First-principles data

When Pb$_{2}$ZrTiO$_{6}$ (P4mm) is calculated with DFT-LDA, the enthalpy of formation is -2.73 eV per atom.
When zinc-blende GaAs (F-43m) (+2% biaxial strain in the (110) plane, other dimensions held) is calculated with GFN1-xTB (tight binding), the frequency of the lowest Γ-point optical mode (negative values denote imaginary frequencies) is 193.7 cm^-1.
We ran rev-vdW-DF2 on MoVS4 (P-6m2) (at 0.5 GPa) and found that its net spin moment is 0.12 μB per atom.
When Ga$_{3}$AlO$_{6}$ (Cm) (under 12 GPa) is calculated with GFN1-xTB (tight binding), the cell volume per atom is 10.2 Å3/atom.
We ran PBE+D3(BJ) on Pd$_{3}$P$_{2}$S$_{8}$ (P$\bar{3}$m1) (+1.5% strain applied along the [1$\bar{1}$00] axis) and found that its hole effective mass m$_{h}$* harmonically averaged over directions is 1.242 m0, its ΔE vs. the undeformed cell is 0.246 meV/atom and its uniaxial tensile stress (negative in compression) is 0.292 GPa.
When Pb$_{3}$HfZrTiO$_{9}$ (P3m1) ((0001)-plane biaxial strain: +2%, cell clamped out of plane) is calculated with PBE0, the theoretical electronic band gap is 4.78 eV.
When AuLiTe$_{4}$ (P2/c) is calculated with PET-MAD-S 1.6 (machine-learned potential), the cell volume per atom is 29.9 Å3/atom.
When VNbO$_{4}$ (I$\bar{4}$m2) is calculated with SCAN, the theoretical electronic band gap is 0.00 eV.
We ran PET-OMat-S (machine-learned potential) on TiNbC$_{2}$ (P4/mmm) and found that its polycrystalline shear modulus in the Voigt-Reuss-Hill approximation is 173.2 GPa, its E$_{Hill}$ is 427.5 GPa, its elastic constant C$_{11}$ is 496.1 GPa, its elastic constant C$_{12}$ is 180.4 GPa, its elastic constant C$_{13}$ is 124.6 GPa and its elastic constant C$_{33}$ is 561.3 GPa.
When zinc-blende AlP (F-43m) (-4.5% uniaxial strain along [110], other dimensions held) is calculated with DFT (PBEsol) (remark: without LO-TO splitting), the ω$_{max}$(Γ) is 464 cm^-1. Experiment gives unstrained AlP (zincblende, F-43m) a zone-centre TO phonon of 54.5 meV.
We ran MACE-MPA-0 (machine-learned potential) on Sr$_{2}$RuNbO$_{6}$ (I4/m) ((001)-plane biaxial strain: +1.5%) and found that its ΔE vs. the undeformed cell is 3.929 meV/atom and its mean in-plane stress σ$_{∥}$ (positive = tensile) is 3.148 GPa.
We ran r²SCAN+rVV10 on PbSnSSe (Amm2) and found that its theoretical electronic band gap is 0.80 eV.
We ran r2SCAN meta-GGA on NaFeP$_{3}$O$_{9}$ (P$\bar{6}$c2) and found that its net spin moment is 0.00 μB per atom.
When CdZn$_{3}$O$_{4}$ (P$\bar{4}$3m) is calculated with SevenNet-0 (machine-learned potential), the cell volume per atom is 13.5 Å3/atom.
When InAlN$_{2}$ (P3m1) ((0001)-plane biaxial strain: -0.75%) is calculated with GW (G₀W₀@PBE), the theoretical electronic band gap is 2.00 eV. In experiments on Al0.5In0.5N (alloy, wurtzite, P63mc), the optical gap is 2.56 eV (film, sputtered on sapphire, degenerate n-type 10^20-10^21 cm-3, Burstein-Moss shifted).
When SnRuSr$_{2}$O$_{6}$ (#127) is calculated with DFT (PBEsol), the mean density of states in a window of roughly ±0.4 eV centred on E$_{F}$ is 0.324 states/eV per atom, the degree of spin polarisation around E$_{F}$ is -8.37 %, the max. atomic spin moment m$_{s}$ is 0.675 μ_B and the ΔE vs. I4/m order is -33.01 meV/atom.
When SnGeO4 (Cmmm) (+2.25% shear strain between [010] and [001]) is calculated with DFT (PBEsol) (remark: without LO-TO splitting), the ω$_{max}$(Γ) is 731 cm^-1.
When SnWSeTe$_{3}$ (P3m1) is calculated with DFT-LDA (remark: doubtful: it includes the strain energy of another functional's geometry), the enthalpy of formation is -0.02 eV per atom.
We ran vdW-DF on HfZrO$_{4}$ (Pc) ((001)-plane biaxial strain: -0.8%) and found that its cell volume per atom is 11.7 Å3/atom.
When MoHfC$_{2}$ (P$\bar{3}$m1) is calculated with DFT (PBEsol), the cell volume per atom is 11.6 Å3/atom.
We ran DFT (PBEsol) on AuCuSnBi (P3m1) and found that its enthalpy of formation is -0.06 eV per atom.
We ran PBEsol+SOC on Al$_{3}$PAs$_{2}$ (Imm2) (+2% [010] uniaxial strain, lateral dimensions fixed) and found that its hole effective mass m$_{h}$* harmonically averaged over directions is 0.262 m0.
We ran DFT (PBEsol) on trigonal Zn₃SSeTe (P3m1) and found that its cell volume per atom is 23.0 Å3/atom.
When Ta$_{5}$MoN$_{6}$ (P$\bar{3}$1m) is calculated with DFT (PBEsol) (remark: doubtful: it includes the strain energy of another functional's geometry), the enthalpy of formation is -1.07 eV per atom.
When In$_{2}$GaAlS$_{6}$ (P$\bar{6}$m2) (under 0.5 GPa) is calculated with HSE06@PBE, the theoretical min. direct gap is 1.355 eV.
When MgZn$_{3}$S$_{3}$Se (Pm) is calculated with DFT (PBE), the enthalpy of formation is -0.92 eV per atom.
When NaLaPd$_{10}$ (P6/mmm) is calculated with DFT (PBE), the mean density of states in a window of roughly ±0.4 eV centred on E$_{F}$ is 0.894 states/eV per atom.
When Fe$_{3}$CoNi (Fmm2) ((100)-plane biaxial strain: -1.2%) is calculated with MEAM (force field), the ΔE vs. the undeformed cell is 0.728 meV/atom and the mean in-plane stress σ$_{∥}$ (positive = tensile) is -0.747 GPa.
When AlBNSb (Pmm2) is calculated with DFT (PBEsol), the enthalpy of formation is -0.07 eV per atom.
We ran DFT-LDA on a two-dimensional crystal of NbSe$_{2}$ (in-plane strain: -0.75%, biaxial) and found that its frequency of the lowest Γ-point optical mode (negative values denote imaginary frequencies) is 129.4 cm^-1.
We ran DFT (PBE) on a two-dimensional crystal of InGaSSe (uniaxial strain ε$_{yy}$ = +1.2%, y in-plane and ⊥ shortest lattice vector) (remark: doubtful) and found that its VBM depth below vacuum is 6.04 eV.
When Zr3Mo3Si2 (R32) (+1% biaxial strain in the (0001) plane) is calculated with DFT (PBE), the mean density of states in a window of roughly ±0.2 eV centred on E$_{F}$ is 1.036 states/eV per atom.